Computed values

We ran HISS on VRu2Si in P4/mmm and found that its maximum atom-resolved spin moment is 1.384 μ_B.